[r2SCAN+rVV10] Au2Cu4Pt3(100) (C2/m), film 8.0 angstroms in thickness: work function φ = 4.91 eV
[PBEsol] As2PdY2(10-10) (P6_3mc), film 11.0 angstroms in thickness: work function φ = 3.51 eV